DFT results

scalar-relativistic PBE0 predicts that the S–Ta pair (neutral atoms, isolated) (lowest-lying state found, measured from the free-atom dissociation limit) (remark: not checked against measurements) has an interatomic potential energy U(r) at r = 0.25 Å of 10786.7 eV, an interatomic potential energy U(r) at r = 0.3 Å of 6860.2 eV, an interatomic potential energy U(r) at r = 0.35 Å of 4584.2 eV, an interatomic potential energy U(r) at r = 0.4 Å of 3178.2 eV, an interatomic potential energy U(r) at r = 0.45 Å of 2246.8 eV and an interatomic potential energy U(r) at r = 0.5 Å of 1609.8 eV.

rev-vdW-DF2//r2SCAN+rVV10 predicts that an inhibitor layer of aniline (bound by aniline → C6H6N* + H*, opening a bond of the surface) on Si0.5Ge0.5(100)-(2×1), with one H on each dimer atom (1.22 nm² cell) (remark: r2SCAN+rVV10 missed its lab check on layers' densities and losses; this layer may not form) has a reaction energy per added molecule from 0 to 0.8 per nm² of -0.47 eV, a reaction energy per added molecule from 0.8 to 1.6 per nm² of -0.69 eV, a reaction energy per added molecule from 1.6 to 2.4 per nm² of -0.23 eV and a reaction energy per added molecule from 2.4 to 3.3 per nm² of -0.28 eV.

DFT-HSE06 gives Ti_{i} in gallium nitride (charge +3, spin 1/2, about Cs symmetry, nucleus: N with 1 Ti at 1.83 Å and 3 Ga at 1.98 to 2.05 Å, 1.83 Å from the atom with the most spin) a ¹⁴N principal hyperfine coupling constant (smallest in magnitude) of -2.86 MHz, a ¹⁴N principal hyperfine coupling constant (middle by magnitude) of -4.86 MHz, a largest-magnitude principal component of the nitrogen-14 hyperfine interaction of -5.64 MHz and a core contribution to A_iso(¹⁴N) of 2.17 MHz.

r2SCAN with half a core hole gives an O atom (neighbours Ga at 1.83 Å (which has 4 O), Zn at 2.07 Å (4 O), Zn at 2.07 Å (3 O), In at 2.14 Å (6 O); 3.06 Å from the defect) at an O vacancy (charge +2; the missing O was bonded to 1 In, 1 Ga and 1 Zn; nearest metals Zn at 2.1 Å, In at 2.5 Å, Ga at 3.0 Å, Ga at 3.1 Å and Ga at 3.5 Å) in a-InGaZnO4 (cooling rate 270 K/ps) (remark: such values missed their lab check; a learned potential made the glass) a shift in the O K-edge absorption threshold with respect to the same atom without the defect of 0.71 eV and a shift in the center of gravity of the O K-edge absorption relative to the same atom without the defect of 0.37 eV.

r2SCAN-D4//ωB97X-D3(BJ) gives the gas-phase conversion of Al(C2H5)3 to Al(C2H5)2(CH3O) via protonolysis by CH3OH with release of C2H6 (remark: the same calculation in ωB97M-V missed its lab check on activation energies) an enthalpic barrier at 298 K from infinitely separated reactants along the singlet reaction path of -41.1 kJ mol⁻¹.

DFT-r2SCAN gives an Al atom (bonded to 2 O at 1.80 to 1.85 Å, 3 W at 2.61 to 3.24 Å and 1 Al at 2.81 Å; 2.1 Å into the amorphous Al2O3 from the electrode's outer plane) in a stack of amorphous Al2O3 between W(110) electrodes (remark: one small model of the interface; the stack has a lower, rebuilt form) a ground-state Bader charge of Al of 2.02 e and an on-site electron population difference, core-hole state minus ground state, in bands within ~1 eV of E_F of 0.05.

RPBE gives a 6-atom Mo cluster on Ru(0001) (unreacted with the surface) (remark: the same calculation in r2SCAN+rVV10 missed its lab check) an energy of the heaped or upright form less the flat-lying form of 0.95 eV.

rev-vdW-DF2 gives CH3C(O)2CC(C)O adsorbed on Mo(110) (remark: some starts fell apart, so it may be short-lived) a shortest interfacial C–Mo bond, adsorbate C to surface Mo of 2.05 Å, a shortest interfacial O–Mo bond, adsorbate O to surface Mo of 1.97 Å, a maximum C-C bond length within the adsorbate of 1.53 Å and a d_max(C-O) within the adsorbate of 1.51 Å.

harmonic transition-state theory on optB88-vdW//rev-vdW-DF2 predicts that HCHO* → CH2* + O* on the Ni/Si-terminated NiSi(010) surface (lattice parameters b < a < c) (remark: the same calculation in rev-vdW-DF2 missed its lab check on barriers) has a log₁₀ of the forward rate constant k_f (s⁻¹) at 200 °C of -0.2, a log₁₀ of the forward rate constant k_f (s⁻¹) at 300 °C of 2.1, a log₁₀ of the forward rate constant k_f (s⁻¹) at 400 °C of 3.7, a base-10 logarithm of the per-site reverse rate constant in s⁻¹ at 300 °C and unit coverages of -7.4 and a log10 of the reactive uptake coefficient per gas-surface collision at T = 300 °C of 0.0.

PBEsol + non-self-consistent spin-orbit coupling predicts that an isolated 2.26 nm thick (111) slab of platinum [Fm-3m] (10 atomic layers thick, [10-1] transport direction, T = 300 K) (remark: not checked against measurements) has a G_ball/W (ΔE_F = -0.2 eV) of 46.8 G₀/nm, a G_ball/W (ΔE_F = -0.1 eV) of 49.2 G₀/nm, a G_ball/W (ΔE_F = +0.1 eV) of 39.5 G₀/nm and a G_ball/W (ΔE_F = +0.2 eV) of 36.5 G₀/nm.

harmonic transition-state theory on rev-vdW-DF2 gives the dissociation of adsorbed HCHO into adsorbed CH2 and O on the Al/Co-terminated CoAl(110) surface (remark: this method missed its lab check on barriers) a log₁₀ of the forward rate constant k_f (s⁻¹) at 200 °C of 7.5, a log₁₀ of the forward rate constant k_f (s⁻¹) at 300 °C of 8.5, a log₁₀ of the forward rate constant k_f (s⁻¹) at 400 °C of 9.2, a base-10 logarithm of the per-site reverse rate constant in s⁻¹ at 300 °C and unit coverages of 2.0 and a log10 of the reactive uptake coefficient per gas-surface collision at T = 300 °C of 0.0.

r2SCAN+rVV10 gives one HF molecule in hydrogenated amorphous carbon (a-C:H, 36 at.% H, C96H54 cell) (one simulation cell's bottleneck, ring of 27 C atoms, centered 1.53 Å from the closest atom of the pristine glass, closest contact H···H = 1.69 Å) (remark: the glass is a bond-switching model) a hop length of 3.9 Å, a largest net atomic displacement in the glass network on barrier crossing of 0.5 Å, a single-hop migration barrier from the shallower site (coarser settings) of 0.48 eV and a diffusion barrier of that individual hop from its more stable site, with coarser settings of 0.87 eV.

r2SCAN on r2SCAN+rVV10 geometries gives a vacuum-separated Hf0.5Zr0.5O2 (100) slab containing 6 cation planes and constructed from the non-centrosymmetric orthorhombic structure (space group Pca2_1) (polar axis c, Hf and Zr in alternate planes, 1×2 cell, bare, doped with 1 Ge for Hf per 51 Å² cell, dopants in the middle layers) (remark: not checked against measurements; includes the doped film's leaving its phase; its sign can depend on which middle layer the dopants took) a vacuum-level step of the doped film minus that of the undoped film (each as the originally higher-level face minus the other) of -0.13 eV.

RPBE//rev-vdW-DF2 gives the reaction Al(iPr-amd)Cl* → AlCl* + iPr-amd* on Al/Ni-terminated NiAl(110) (iPr-amd: N,N'-diisopropylacetamidinate) (remark: this method puts whole depositions too far uphill) a reaction energy for separately adsorbed reactants and products of 1.00 eV.

r2SCAN + Boltzmann transport with a constant mean free path predicts that ZrPd2 [I4/mmm] (structure optimized with r2SCAN) (remark: not checked against measurements; the lattice has imaginary phonons at 295 K in one or more functionals) has an orbital MR (B ⊥ I, Bλ = 100 T nm, three-axis average) of 1.1 %, an orbital MR (B ⊥ I, Bλ = 1000 T nm, three-axis average) of 34 %, a relative resistivity change from orbital motion in a longitudinal magnetic field, averaged over three axes at Bℓ = 100 T nm of 0.41 % and a relative resistivity change from orbital motion in a longitudinal magnetic field, averaged over three axes at Bℓ = 1000 T nm of 17 %.

CCSD(T)//ωB97X-D3(BJ) gives the gas-phase dissociation MoCpF → MoCp + F (remark: not checked against measurements; some of this molecule's thresholds have a large triples correction) a ΔE_diss(0 K) of 6.58 eV.